Calculated properties

Task: estimate the PBE0@PBE result for the (11-20) face of Zn2SSe [No. 160] (5.8 Å film).
Answer: calculated smallest direct gap 3.983 eV

Task: estimate the DFT-r2SCAN result for the (110) face of ScTaFe2 [No. 225] (6.4 Å film) (remark: doubtful: it includes the strain energy of another functional's geometry).
Answer: surface energy 2.64 J/m²

Q: What does DFT-PBEsol give for TaMo2 [No. 63]?
A: The volume is 16.0 Å³ per atom.

Task: estimate the DFT (LDA) result for the (111) face of vacancy-ordered double perovskite rubidium hexachlorotellurate [No. 225] (18.3 Å film).
Answer: ionization energy 6.34 eV

Task: estimate the DFT (LDA) result for the (001) surface of BaSnGe2 [Cmcm] (10.4 Å film).
Answer: work function 3.82 eV

Task: estimate the DFT-PBEsol result for the (0001) face of Sc2O3 (scandium oxide) [No. 167] (7.1 Å film).
Answer: electron affinity 3.60 eV

Task: estimate the DFT (LDA) result for the (100) face of ZrTiO4 (zirconium titanate) [No. 4] (4.8 Å film).
Answer: ionization energy 7.60 eV

Task: estimate the DFT-PBEsol result for K5NaMnCl8 [No. 71].
Answer: volume 29.7 Å³ per atom

Task: estimate the DFT-PBE result for the (100) surface of Na3WMo2O6 [C2/m] (10.1 Å film).
Answer: mean distance to the nearest neighbour 2.083 Å, distance between the film's outermost nuclei 8.878 Å and shortest distance between two atoms 1.778 Å

Q: What does PBE0@PBE give for the (100) surface of KLiZnS2 [I-4m2] (3.9 Å film)?
A: The ionization energy is 5.97 eV.

Q: What does DFT-PBE give for the (100) face of SnSi [No. 119] (8.0 Å film)?
A: The density of states within about 0.2 eV of the Fermi level is 0.436 states/eV per atom.

Task: estimate the DFT-PBEsol result for the (001) surface of Pt2Mo-type MoNi2 [Immm] (15.2 Å film).
Answer: work function 5.22 eV

Q: What does DFT-PBEsol give for the (010) face of AuCuIn2O4 [No. 12] (5.0 Å film)?
A: The electron affinity is 4.39 eV.

Q: What does DFT (LDA) give for the (11-20) face of Hg3SeTe2 [No. 156] (6.8 Å film)?
A: The ionization energy is 5.17 eV.

Task: estimate the optB88-vdW result for the (110) face of CoRhAl2 [No. 123] (6.2 Å film) (remark: doubtful).
Answer: work function 4.75 eV

Q: What does DFT-r2SCAN give for the (010) face of In3PAsSb [No. 44] (6.6 Å film)?
A: The mean distance to the nearest neighbour is 2.636 Å, the distance between the film's outermost nuclei is 5.199 Å and the shortest distance between two atoms is 2.561 Å.

Task: estimate the DFT-r2SCAN result for the (100) face of TiTaSi2 [No. 71] (8.9 Å film) (remark: doubtful).
Answer: density of states within about 0.2 eV of the Fermi level 0.660 states/eV per atom

Q: What does DFT-PBE give for a substitutional bismuth impurity at the lead site in PbSiGe2 [No. 31] (25% Bi)?
A: The density of states within about 0.4 eV of the Fermi level is 0.225 states/eV per atom.

Q: What does HSE06@PBE give for Sn3GeO8 [No. 10]?
A: The calculated widest gap near the Fermi level is 2.710 eV and the calculated gap between filled and empty levels is 2.710 eV.

Q: What does r2SCAN+rVV10 give for CdPbO2 [No. 99]?
A: The hole mass (harmonic mean over directions) is 0.977 m_e.

Task: estimate the DFT-PBE result for Sn3GeSi2 [No. 156].
Answer: lattice constant a 4.327 Å and lattice constant c 10.59 Å

Q: What does DFT-HSE06 give for InAlN2 [No. 8]?
A: The calculated widest gap near the Fermi level is 1.896 eV and the calculated gap between filled and empty levels is 1.896 eV.
When Al0.5In0.5N (alloy, wurtzite, P63mc) is measured, the optical gap is 2.56 eV (film, sputtered on sapphire, degenerate n-type 10^20-10^21 cm-3, Burstein-Moss shifted).

Task: estimate the BLYP result for a free-standing 2D crystal of TiSnS2Se2 [No. 6] (2 layers).
Answer: work function 5.54 eV

Q: What does DFT-PBE give for the (100) face of ZrSe2 (zirconium diselenide) [No. 29] (13.3 Å film) (remark: doubtful: it includes the strain energy of another functional's geometry)?
A: The surface energy is 0.71 J/m².